DFT results

[r²SCAN] Mg4Zn2In (R-3m): ΔEf = -0.02 eV atom⁻¹